Re in bcc W (lattice diffusion) by DFT-PBEsol (remark: the same calculation in r2SCAN missed its lab check) => energy barrier for migration of the pair formed by Re on a W site and a W vacancy 1.76 eV